Simulation summary

HgBi2O4 (space group C2/m), O vacancy defect by the study of a defect in HSE06 (with r2SCAN+rVV10's lattice and size correction) → ΔE between deepest V_anion level and nearest band edge (HSE06) 1.37 eV
In4Ga3O13As (space group R3) by r2SCAN+rVV10 → cell volume per atom 13.3 Å^3/atom
Nb6Si7As5 (space group P4mm) by r²SCAN → shear modulus 108 GPa, Young's modulus (Y) 265 GPa
BaMn4FeGeP2 (space group P4/mmm) by r²SCAN → cell volume per atom 17.6 Å^3/atom
In3ScO6 (space group Ia-3) by HSE06 → calculated smallest direct gap 3.60 eV
Sc3Ga5O12 (space group Ia-3d) by HSE06 → formation energy per atom -2.57 eV per atom
Al3FeNb2 (space group R-3m) by r²SCAN → highest zone-centre vibrational wavenumber excluding the longitudinal-optical (LO) shift 557 cm^-1
CoScSi2 (space group P63/mmc) by r²SCAN → formation energy per atom -0.73 eV per atom
AcSeF (space group P4/nmm) by the study of doping limits (r2SCAN, against HSE06's band edges) → p-type dopability limit above the valence band edge 0.20 eV, n-type doping limit below the conduction band minimum -0.89 eV
WZnN2 (space group P63/mmc), elements: metals by r²SCAN → minimum swap energy ΔE_swap over pairs of unlike atoms 5.87 eV
Sn3Ta9N4 (space group P-31m) by GGA-PBEsol → formation energy per atom -0.72 eV per atom
wurtz-stannite SnCdLi2S4, Ag substituting for Cd by the study of a defect (r2SCAN, against HSE06's band edges, with one trapped carrier's self-interaction removed) → formation energy of the defect with the Fermi level at mid-gap, under growth conditions that favour it 0.42 eV
ScH2Br (space group P21/m) by r²SCAN → magnetic moment per atom 0.00 μ_B/atom
Nb3BiNa12O16 (space group R3m) by HSE06 → calculated smallest direct gap 3.94 eV
Ga4InSb5 (312) surface (space group I-4) by r²SCAN → γ_surf 0.53 J m-2
Lu2ZnSe4 (space group Pnma) by HSE06 → calculated smallest direct gap 2.67 eV, calculated band-gap energy (incl. SOC) 2.51 eV
germanium monosulfide (space group I4/m) by r2SCAN+rVV10 → formation energy per atom -0.22 eV per atom [expt.: GeS (orthorhombic, Pnma): formation enthalpy -69 kJ/mol, or -0.358 eV/atom]
Co3Fe2Si (0001) surface (space group P-3m1) by r²SCAN → γ_surf 2.63 J m-2
TiHf2Sc3C4 (space group P-3m1) by r²SCAN → K0 132 GPa
CsSe4S5 (space group P-1) by GGA-PBEsol → formation energy per atom -0.18 eV per atom
MoWO6 (001) surface (space group P-1) by r2SCAN+U+rVV10 → ionization potential 8.03 eV
GaHfMgScB5 (space group P-3m1) by r2SCAN, with faces that a learned potential relaxed and DFT didn't → E_f (5 nm NP, from slabs relaxed by MLIP, not DFT) -0.514 eV per atom
TlYCl6 (space group P21/c), (100) surface by r2SCAN+rVV10 → semilocal ionisation potential IP = E_vac − EV 8.25 eV, semi-local DFT electron affinity (EA) 6.39 eV
AlRh3 (space group I4/mmm) by r²SCAN → shear modulus 106 GPa, Young's modulus (Y) 277 GPa